DFT results

Ge–F bond-breaking reaction of Ge(OH)3-F with HCl in water, 3 further explicit waters, etchant at 1 mol/L, its parts already together, associative path by r²SCAN-D4/SMD//B3LYP-D4 (remark: this method missed its lab check) => activation free energy at 25 °C (largest rise from the reactants or any earlier minimum) 26.5 kJ mol⁻¹, log10 of the reaction rate per bond in 1/s from the Eyring equation at 25 °C with the preassociated etchant complex at 1 M 8.1
aqueous cleavage of the Al-O bond of [Al(OH)3-OSi(OH)3]⁻ (a cluster model of a silicate of Al) by water, 3 further explicit waters, in pure water, hydrolysis by PBE0-D3(BJ)/SMD//B3LYP-D4 (remark: this method missed its lab check; the metal has fewer neighbors than in many solids, so may react far more easily than its film; the metal may hold too few waters; ωB97M-V's barriers on metals are below measured ones; forms with a further bridge, which can be much lower, were left out) => activation free energy at 25 °C (largest rise from the reactants or any earlier minimum) 66.7 kJ mol⁻¹, log10 of the Eyring rate constant per bond (s⁻¹) in pure water at 25 °C 1.1
aqueous SiH(NH2)2-NHSiH3 + H3O⁺ reaction (acid hydrolysis of the Si–N bond, cluster model of hydrogen-rich nitride or polysilazane), 3 further explicit waters, etchant at 1 mol/L, associative path by PBE0-D3(BJ)/SMD//B3LYP-D4 (remark: this method missed its lab check; probably overstates the barrier, as another protonated group would leave first; another path, with a much lower barrier, may be taken instead; ωB97M-V's Si-N barriers are far below those from measured etch rates) => activation free energy at 25 °C (largest rise from the reactants or any earlier minimum) 53.4 kJ mol⁻¹, per-bond log10 TST rate (rate in s⁻¹) for 1 M etchant at T = 25 °C 3.4
aqueous-phase Zn–O bond scission by H2SO4 in the Zn(OH)(H2O)2–OZn(OH)(H2O)2 cluster model of In-, Ga-, Zn- or Sn-based oxides (IGZO, ITO, etc.), 3 further explicit waters, etchant at 1 mol/L, its parts already together, an alternative to the lowest path found, a path on which the metal first binds the new group by r²SCAN-D4/SMD//B3LYP-D4 (remark: this method missed its lab check; the metal has fewer neighbors than in many solids, so may react far more easily than its film; the metal may hold too few waters; ωB97M-V's barriers on metals are below measured ones; forms with a further bridge, which can be much lower, were left out) => activation free energy at 25 °C (largest rise from the reactants or any earlier minimum) 50.2 kJ mol⁻¹